Simulation summary

Calculations on the wet-etch step in which aqueous F⁻ breaks the Si-O bond of the SiO2 cluster model Si(OH)F2-OSiH3 (1 further explicit water, etchant at 1 mol/L, associative path) with B3LYP-D4/C-PCM (remark: this method missed its lab check; with so few waters the separated reactants lie too high, so the etchant seems too reactive) yield a free-energy increase ΔG at 25 °C between the two states identified by ωB97M-V as setting the barrier of 80.0 kJ/mol.

With r2SCAN, we obtain for a N interstitial in diamond cubic Si (charge -1, C2 symmetry, atom: the defect's N, with 2 Si as neighbours) a largest principal self-force constant with all other atoms frozen of 61.9 eV/Å², an on-site IFC (intermediate axis, other atoms fixed) of 6.31 eV/Å² and a self-force constant along the softest principal axis with the rest of the lattice frozen of 0.73 eV/Å².

Calculations on the reaction Hf-N-H* + AlMe3 → Hf-N-AlMe2* + CH4 (next cycle's ligand exchange; following N-H* + HfCl4 → N-HfCl3* + HCl and then N-HfCl3* + NH3 → N-HfCl2(NH2)* + HCl and then N-HfCl2(NH2)* + NH3 → N-HfCl(NH2)2* + HCl and then N-HfCl(NH2)2* + NH3 → N-Hf(NH2)3* + HCl; the grafted Hf is bonded to one N and two NH2 of the surface) on β-Si3N4(0001) terminated with 6.0 NH2 and 6.0 NH groups per nm² (cell cross-section 1.50 nm² parallel to the surface) with transition-state theory on rev-vdW-DF2//r2SCAN+rVV10 (remark: r2SCAN+rVV10 missed its lab check on barriers) yield a log10 r (r in s⁻¹ per free site), from the gas phase at 1 Torr and 400 °C of 2.2, a lg(k/s⁻¹), adsorbed state → TS, at 100 °C of -3.1, a lg(k/s⁻¹), adsorbed state → TS, at 200 °C of 0.2, a lg(k/s⁻¹), adsorbed state → TS, at 300 °C of 2.3 and a lg(k/s⁻¹), adsorbed state → TS, at 400 °C of 3.8.

Calculations on the reaction Ru(hfac)2* → Ru(hfac)* + hfac* on Ru(0001) (hfac: hexafluoroacetylacetonate) with harmonic transition-state theory on optB88-vdW//rev-vdW-DF2 (remark: the same calculation in rev-vdW-DF2 missed its lab check on barriers) yield a log10(k1/s⁻¹), forward step, T = 200 °C of 3.4, a log10(k1/s⁻¹), forward step, T = 300 °C of 5.3, a log10(k1/s⁻¹), forward step, T = 400 °C of 6.6 and a log10 of the reverse rate constant in s⁻¹ at 300 °C, per site at unit coverages of 8.2.

Calculations on gaseous NFCl2 (name: dichlorofluoroamine) with ωB97M-V//ωB97X-D3(BJ) yield a nitrogen 2p content of the orbital containing the added electron in the fragmented negative ion of 73 %, a chlorine 3p content of the orbital containing the added electron in the fragmented negative ion of 15 %, a fluorine 2p content of the orbital containing the added electron in the fragmented negative ion of 10 % and a r.m.s. radius of the captured electron's orbital in the anion after dissociation of 1.2 Å.

With r2SCAN-D4//ωB97X-D3(BJ), we obtain for the gas-phase DEA channel ScCl2(SH) + e⁻ → ScCl2 + SH⁻ (remark: not checked against measurements) a 0 K thermochemical threshold energy of 1.82 eV.

With r2SCAN, we obtain for a Ga atom (bonded to 5 O; 3.84 Å from the defect) at an O vacancy holding two H (charge +2; as one H on metal and a hydroxyl; the missing O was bonded to 3 Ga; nearest metals Ga at 1.6 Å, Ga at 2.0 Å, Ga at 2.3 Å, Zn at 3.1 Å and Ga at 3.2 Å) in amorphous gallium zinc oxide with an atomic Ga:Zn ratio of 2:1 (remark: such values missed their lab check; a learned potential made the glass) a ⁷¹Ga quadrupolar coupling constant C_Q of -18.7 MHz and an EFG tensor asymmetry of 0.66.

Calculations on a C interstitial in alpha-CaF2 with DD-RSH-CAM (remark: the guest may have taken a host atom's site) yield a distance between C and its nearest neighbor F in the +4 charge state of 1.27 Å.

With harmonic transition-state theory on rev-vdW-DF2, we obtain for AlFI2* dissociation to AlI2* + F* on the RhAl(110) surface exposing both Al and Rh (remark: this method missed its lab check on barriers; a bond is so stretched that an adsorbate may be little more than its pieces; only an estimate, as no saddle converged) a log10(k1/s⁻¹), forward step, T = 200 °C of -1.9, a log10(k1/s⁻¹), forward step, T = 300 °C of 0.6 and a log10(k1/s⁻¹), forward step, T = 400 °C of 2.4.

Calculations on a Ru atom occupying a Hf lattice site in m-HfO2 (charge -1, spin 1/2, about C1 symmetry, nucleus: O with 1 Ru at 2.00 Å and 2 Hf at 2.04 to 2.06 Å, 2.0 Å from the atom with the most spin) with HSE06 yield an isotropic hyperfine parameter a for ¹⁷O of 0.63 MHz, an anisotropic part b of the ¹⁷O hyperfine interaction (A∥ = a_iso + 2b) of -4.89 MHz, a ¹⁷O nuclear quadrupole coupling e²Qq/h of -3.61 MHz, an asymmetry parameter of the electric-field-gradient (EFG) tensor of 0.70, a site spin magnetisation (Voronoi-cell integration) of 0.019 electrons and a p-projected spin magnetization within the atom's PAW sphere of 0.008 electrons.

Calculations on a Ga atom (bonded to 5 O; 3.71 Å from the defect) at interstitial H (charge -1; as H on metal; nearest metals Ga at 1.5 Å, Ga at 3.0 Å, Ga at 3.1 Å, Ga at 3.1 Å and Ga at 3.2 Å) in amorphous Ga2O3 with r2SCAN (remark: such values missed their lab check; a learned potential made the glass; usually not the lowest form at this charge) yield a ⁷¹Ga quadrupolar coupling constant C_Q of 13.9 MHz and an EFG tensor asymmetry of 0.14.

With LAK on r2SCAN geometries, we obtain for a Ga atom (bonded to 4 O; 3.77 Å from the defect) at an O vacancy holding one H (charge -1; as H on metal; the missing O was bonded to 2 Ga and 1 Zn; nearest metals Ga at 1.4 Å, Ga at 1.4 Å, Zn at 1.9 Å, Ga at 3.8 Å and In at 3.8 Å) in low-density amorphous InGaZnO4 (5.24 g/cm³) (remark: such values missed their lab check; a learned potential made the glass; metals trap two of the electrons, and in HSE06 such forms are almost never as stable as charge +1) a ⁷¹Ga quadrupolar coupling constant C_Q of -15.3 MHz.

With ωB97X-D3(BJ), we obtain for gaseous SiMeF⁺ (doublet, cation of: fluoro(methyl)silicon) a Hirshfeld atomic charge of Si of 0.87 e, a Hirshfeld charge on the CH₃ ligand of 0.23 e, a Hirshfeld atomic charge of F of -0.09 e, a Hirshfeld Nα − Nβ for the Si atom of 0.69, a methyl Hirshfeld spin population of 0.24 and a Hirshfeld Nα − Nβ for the F atom of 0.07.

Calculations on the reaction F* + aniline → NHPh* + HF on amorphous Al2O3 with 7.2 F per nm² (1.11 nm² cell) with rev-vdW-DF2//r2SCAN+rVV10 (remark: r2SCAN+rVV10 missed its lab check on barriers; one patch of a glass that a learned potential made; the slab has a lower form) yield an energy of the transition state with respect to the separated reactants of 0.36 eV.

Calculations on an F atom (bonded to B; accepting an H bond from O; one of 3 alike) of intact adsorbed BF3 on TiN(111), with a full layer of O in the places of the next N, and H on one O in three (coverage 1.08 per nm²) with PBEsol ΔSCF on r2SCAN+rVV10 geometries (remark: its lab check passed, but had no case like this; an idealized termination) yield a F 1s BE (vs. EF, one-point calibration to experiment) of 686.16 eV.

Calculations on the reaction Al(N(CH3)2)2Cl* → Al(N(CH3)2)2* + Cl* on Al/Ir-terminated IrAl(110) with RPBE//rev-vdW-DF2 (remark: this method puts whole depositions too far uphill) yield a reaction energy with each species adsorbed separately of 0.26 eV.